Formula, Case, Functional, Remark, Wave number (harmonic) [cm-1]
clean Ir(111) surface, "band of the in-plane vibration of H bonded to three Ir (the higher in wavenumber of 2 such; one mode per cell) at the reacting site after the step Ru(EtCp)2 → C14H17Ru* + H* (Ru(EtCp)2 dissociates at a C-H bond of an ethyl's CH3), cell area 1.0 nm²", rev-vdW-DF2, such values missed their lab check in r2SCAN+rVV10; the product may have lower forms, 673